Calculated properties

Crystal; Symmetry; Theory; Lowest optical phonon frequency at Γ (imaginary shown as negative) [cm^-1]
cubic NbKO3; No. 221; MACE-MPA-0 (machine-learned potential); -217.9
trigonal Nb2SSe3; No. 156; GFN1-xTB (tight binding); -37.26